Formula, Symmetry, Case, Functional, Remark, Result
Al4Ir3Ru3Ti2, Imm2, "Co on the Ir site (Co_Ir) (next to 6 Al, 4 Ir, 2 Ru and 2 Ti), 1 in 6", r2SCAN, -, substitutional energy 1.30 eV
La4O4Sb3, C2, "neutral La vacancy (V_La) (site 3 of 3), 33-atom cell", r2SCAN, -, density of states within about 0.4 eV of the Fermi energy 0.231 states/eV per atom
hexagonal GaP, -, "Co on the Ga site (Co_Ga), 1 in 18", PBEsol, "doubtful: the moment doesn't fit the electron count, so bands are partly filled on this k-mesh", total spin moment per cell 1.251 μB; largest atomic spin magnetic moment 0.807 μB
ordered AlAs0.6Sb0.4, Imm2, -, PET-MAD-S 1.6 (machine-learned potential), without LO-TO splitting, maximum zone-center phonon frequency (no LO-TO splitting) 356 cm⁻¹